| Compound | Symmetry | System | Theory | Result |
|---|---|---|---|---|
| rutile MgF$_{2}$(101) slab | P4$_{2}$/mnm | film 12.8 angstroms in thickness | HSE06 hybrid DFT | surface formation energy 0.76 J/m^2 |
| VOF2 | Imm2 | sheet, 3 layers | LDA+U | largest local spin magnetic moment μ$_{spin}$ 1.064 Bohr magnetons |
| YAlCO | P6$_{3}$mc | $\mathrm{Si_{C}}$, 1 in every 8 substituted | r2SCAN+D3(BJ)-ATM | substitution energy E$_{sub}$ 1.68 eV |
| Rb2VF2Cl4 | C2/m | - | PBEsol+SOC | theoretical electronic band gap 0.45 eV |